Computed values

At the rev-vdW-DF2 level, CO adsorbed on bare RuO2(110) (coverage 0.85 per nm², intact) shows a shortest interfacial C-Ru bond, adsorbate C to substrate Ru of 1.90 Å.